DFT results

* IrO on O-precovered Ir(111) (7.8 O/nm²), slab cell with a surface area of 1.03 nm²: rev-vdW-DF2 nearest-neighbour distance from adsorbate Ir to surface Ir 2.49 Å, d_Ir–O of the adsorbed species 1.70 Å